DFT results

Crystal	Method	Remark	Standard deviation over samples of the transition level (+1/-1, between each charge's most stable site, counting only the hydride at -1) [eV]
interstitial hydrogen in low-density amorphous InGaZnO₄ (5.53 g/cm³)	HSE06	a learned potential made the glass; not checked against measurements; the RPA puts such levels lower in energy	0.10